Calculated properties

When the lanthanum yttrium nitride La3YN4 (#221) is calculated with HSEsol (remark: doubtful: it includes the strain energy of another functional's geometry), the mixing enthalpy with respect to Fm-3m LaN and Fm-3m YN is 66.78 meV/atom. We ran MACE-MPA-0 (machine-learned potential) on LaY3N4 (Pm-3m) and found that its mixing enthalpy with respect to Fm-3m LaN and Fm-3m YN is 70.98 meV/atom. When the lanthanum yttrium nitride LaYN2 (#123) is calculated with B3LYP (remark: doubtful: it includes the strain energy of another functional's geometry), the mixing enthalpy with respect to Fm-3m LaN and Fm-3m YN is 94.40 meV/atom.